Si(111), with one H on each top Si atom, etch step (*Si)SiCl3 + HF(g) → *SiH + SiCl3F(g) (HF breaking the last Si-Si back bond), 1.15 nm² cell by rev-vdW-DF2//r²SCAN+rVV10 (remark: not checked against measurements) => adsorption energy before reaction (negative if bound) -0.19 eV, reaction energy from the separated reactants to the separated products -0.86 eV, ΔE from separated reactants to adsorbed products, prior to desorption -1.02 eV, energy of the desorbed gaseous product relative to its adsorbed state 0.15 eV